DFT results

At the Boltzmann equation in the hybrid HSE06, with B's mass set to 27 level, calcite-type AlBO3 (R-3c) (temperature: 300, grain: 20, mass of: B, mass: 27.0) shows a mean lattice thermal conductivity in grains of 20 nm at 300 K by the Boltzmann equation in HSE06, with one element's mass changed of 14.11 W/(m K).